Simulation summary

| Formula | Space group | Method | Formation energy [eV per atom] |
|---|---|---|---|
| SnAuCo | I4/mmm, tetragonal | DFT-r2SCAN | 0.2 |